First-principles data

DFT-r2SCAN run on Ag2LiCl2Br (space group P3m1), neutral Ag vacancy (next to 3 Br and 3 Cl), 24-atom cell (remark: doubtful: the moment doesn't fit the electron count, so bands are partly filled on this k-mesh) finished: total spin moment per cell = 0.570 Bohr magnetons, highest spin magnetic moment among all atomic sites = 0.053 Bohr magnetons